[r2SCAN meta-GGA] samarium dititanate [P21, No. 4]: least principal strain coefficient in a field along the polar axis = -2.6 pC/N, largest coupling of a shear thickness vibration = 1.5 %, largest transverse coefficient e31,f of a clamped film = 0.56 C/m², largest harvesting figure e31,f²/ε = 1.1 GPa
[r2SCAN+rVV10] NaLi3I4 [Pca21, No. 29]: least principal strain coefficient in a field along the polar axis = -18.0 pC/N, largest coupling of a shear thickness vibration = 18.6 %, largest transverse coefficient e31,f of a clamped film = 0.34 C/m², largest harvesting figure e31,f²/ε = 2.4 GPa
[r2SCAN meta-GGA] KBaTiTaO6 [R3m, No. 160]: least principal strain coefficient in a field along the polar axis = 8.0 pC/N, largest coupling of a shear thickness vibration = 87.4 %
[r2SCAN meta-GGA] LiBaBr3 [Ama2]: least principal strain coefficient in a field along the polar axis = -9.2 pC/N, largest coupling of a shear thickness vibration = 8.8 %, largest transverse coefficient e31,f of a clamped film = 0.31 C/m², largest harvesting figure e31,f²/ε = 1.1 GPa
[DFT (PBEsol)] Na3Sm2(BO3)3 [Ima2, No. 46]: least principal strain coefficient in a field along the polar axis = -1.9 pC/N, largest coupling of a shear thickness vibration = 26.7 %, largest transverse coefficient e31,f of a clamped film = 1.78 C/m², largest harvesting figure e31,f²/ε = 15.4 GPa
[DFT (PBEsol)] potassium metagermanate [Cmc21, No. 36]: least principal strain coefficient in a field along the polar axis = -3.8 pC/N, largest coupling of a shear thickness vibration = 2.1 %, largest transverse coefficient e31,f of a clamped film = 0.22 C/m², largest harvesting figure e31,f²/ε = 0.8 GPa